When TaCo$_4$Au (F$\bar{4}$3m) (FM) is calculated with HSE (remark: doubtful), the magnetization M is 1.0 Bohr magnetons per atom.

When In$_4$Ga$_2$AlP$_7$ (R3m) (+1% [1$\bar{1}$00] uniaxial strain) is calculated with r²SCAN, the ⟨ε$_⊥$⟩ is -0.248 %.

We ran GGA-PBEsol on Ta$_4$C$_3$P (R$\bar{3}$m) and found that its elastic constant C$_{33}$ is 454.4 GPa, its elastic constant C$_{44}$ is 116.0 GPa, its Poisson's ratio from the Hill-averaged bulk and shear moduli is 0.294, its polycrystalline P-wave velocity is 5.904 km s⁻¹, its aggregate shear-wave velocity V$_S$ is 3.188 km s⁻¹ and its elastic Debye temperature θ$_D$ is 460.9 K.

We ran r²SCAN on Hg2CuTi-type Mn$_2$CoGe (-2.25% isotropic strain within the (001) plane) (remark: doubtful: the run may have ended in a false, metastable or unconverged electronic or spin state) and found that its mean atomic volume is 13 Å³/atom.

We ran mTASK on InAl5NAs5 (Pmm2) and found that its hole effective mass m$_h$* harmonically averaged over directions is 0.385 m₀.

We ran mBEEF on Sr$_2$PtPd$_3$Ga$_4$ (P$\bar{4}$m2) and found that its computed E$_{gap}$ is 0.0 eV.

When sodium carbide (NaC) (P$\bar{6}$m2) is calculated with GGA-PBEsol, the mean density of states in a window of roughly ±0.2 eV centred on E$_F$ is 0.716 states/eV per atom, the mean Fermi velocity ⟨v$_F$⟩ is 4.963 10⁵ m/s and the energy difference ΔE with respect to the I41/acd phase is 2100 meV/atom.

We ran rVV10 on TiSHCl (R3m) (+1.6% biaxial strain in the (0001) plane) and found that its effective mass of electrons is 2.04 m₀.